Br-covered ZrN(100) at a coverage of 9.5 Br atoms/nm², starting from the clean surface, A = 0.84 nm² per surface cell by rev-vdW-DF2//r2SCAN+rVV10 -> φ 5.58 eV, change in surface work function compared with the surface before modification 2.86 eV